r²SCAN run on LaMg8Zn4 [I4/mmm, tetragonal] finished: ratio of absorption cross-section to particle volume for a small sphere suspended in water at wavelengths of 400 to 700 nm = 10 μm²/μm³, ratio of absorption cross-section to particle volume for a small sphere suspended in water at wavelengths of 700 to 1350 nm = 2.6 μm²/μm³
HSE run on Y4C2SeS [P-6m2, hexagonal] finished: theoretical lowest direct bandgap = 0.99 eV, theoretical E_gap with SO coupling = 0.52 eV
r²SCAN run on CuInSn [C2/m] finished: average partial charge on copper by Bader partitioning = -0.32 e, average partial charge on indium by Bader partitioning = 0.23 e, average partial charge on tin by Bader partitioning = 0.10 e
r²SCAN run on UCo3 [R-3m] finished: per-atom electron population of the occupied U(6d) states = 3.3, centre of gravity of the occupied U 6d states with respect to the Fermi energy = -3.20 eV, per-atom electron population of the occupied U(5f) states = 2.9, centre of gravity of the occupied U 5f states with respect to the Fermi energy = -1.20 eV, per-atom electron population of the occupied Co(3d) states = 7.7, centre of gravity of the occupied Co 3d states with respect to the Fermi energy = -2.53 eV
r²SCAN run on Pt3Cu2Ga [Cmmm, orthorhombic] finished: average interband dielectric loss factor ε″ over the 800–2500 nm band = 22
r²SCAN run on Sc3AgIn2 [P4/mmm, tetragonal] finished: magnetization M = 0.00 Bohr magnetons per atom
r²SCAN run on Ba2Au2Sn3 [Cmcm, orthorhombic] finished: ρλ along the worst axis = 47.4 ×10⁻¹⁶ Ω m²
r²SCAN run on ZrTi4In [Cmmm] finished: ε_1 at 633 nm = -1.9, imaginary relative permittivity (2nk) at 633 nm = 26
r2SCAN+rVV10 run on Pr4N2Te3 [Pnma, orthorhombic] finished: electron effective mass m_n* (density of states) = 1.4 m_0, effective DOS N_c (T = 300 K) = 4e+19 per cm³, energy separation to the next conduction band = 0.00 eV, hole effective mass = 0.57 m_0, hole density-of-states effective mass = 1.1 m_0, effective density of states in the valence band at 300 K = 2.9e+19 per cm³
r2SCAN + SOC run on Na3LiCe2S6 [C2/m, monoclinic] finished: spin-orbit-induced spin splitting in the valence band = 0.00 meV, k-linear spin-splitting coefficient of the valence band = 0.00 eV Å, conduction-band spin splitting = 0.00 meV, spin-splitting coefficient α for conduction electrons = 0.00 eV Å
HSE run on IrH2Cl6 [C2/c, monoclinic] finished: maximum absolute site-projected moment within Ir spheres = 0.50 Bohr magnetons, maximum absolute site-projected moment within Cl spheres = 0.11 Bohr magnetons
r²SCAN run on Ce2Mn3Cu9As7 [P-6, hexagonal] finished: magnetization M = 0.00 Bohr magnetons per atom
r2SCAN+rVV10 shifted to the HSE06 gap run on CsAuCl4 [C2/c] finished: n(589 nm, E ⊥ ab) = 1.83, RI at 589 nm (along b) = 2.02, refractive index n_a at 589 nm = 2.15
r2SCAN+rVV10 run on AgW2O2F9 [P2/c, monoclinic] finished: electric field gradient (EFG) V_zz at silver nuclei = -0.97 ×10²¹ V/m², asymmetry parameter of the electric field gradient at Ag = 0.03, electric field gradient (EFG) V_zz at tungsten nuclei = -2.68 ×10²¹ V/m², asymmetry parameter of the electric field gradient at W = 0.67, electric field gradient (EFG) V_zz at oxygen nuclei = -5.16 ×10²¹ V/m², asymmetry parameter of the electric field gradient at O = 0.04
r²SCAN run on Zr3Cu4Si2 [P-62m, hexagonal] finished: d_NN(Cu–Si) = 2.43 Å, distance between nearest copper atoms = 2.53 Å, d_NN(Zr–Cu) = 2.60 Å
HSE run on PbPdF5 [C2/c, monoclinic] finished: maximum absolute site-projected moment within Pd spheres = 0.58 Bohr magnetons
r²SCAN run on Ag5S2F [Cm, monoclinic] finished: ratio of absorption cross-section to particle volume for a small sphere suspended in water at wavelengths of 400 to 700 nm = 12 μm²/μm³, ratio of absorption cross-section to particle volume for a small sphere suspended in water at wavelengths of 700 to 1350 nm = 4.9 μm²/μm³
r²SCAN run on La4CuO7 [C2/m, monoclinic] finished: single-crystal elastic constant C46 = -21.9 GPa
r²SCAN run on YCuZnAl [F-43m, cubic] finished: per-atom electron population of the occupied Y(4d) states = 2.8, centre of gravity of the occupied Y 4d states with respect to the Fermi energy = -2.81 eV, per-atom electron population of the occupied Cu(3d) states = 9.7, centre of gravity of the occupied Cu 3d states with respect to the Fermi energy = -3.47 eV, per-atom electron population of the occupied Zn(3d) states = 9.9, centre of gravity of the occupied Zn 3d states with respect to the Fermi energy = -7.99 eV
r²SCAN run on MoFe2Pt9 [P4/mmm] finished: magnetization M = 0.06 Bohr magnetons per atom
r2SCAN+U run on Fr2MoF6 [I4/mmm] finished: opposite-spin valence band edge below the VBM = 2.81 eV, E_CBM(opposite spin) − E_CBM = 1.07 eV
r2SCAN+rVV10 run on ZrTeSe4 [C2/m, monoclinic] finished: m_e* along b = 0.15 m_0, effective electron mass at 13° to the ab-plane normal = 0.18 m_0, m_e* at 13° from a = 0.77 m_0
r2SCAN+rVV10 run on BaLaAuTe3 [Cmcm, orthorhombic] finished: a-axis hole effective mass = 0.24 m_0, hole effective mass along the b axis = 0.87 m_0, c-axis hole effective mass = 0.93 m_0
r²SCAN run on Sr2PdScO6 [P21/c, monoclinic] finished: atomic volume = 12.7 Å³ per atom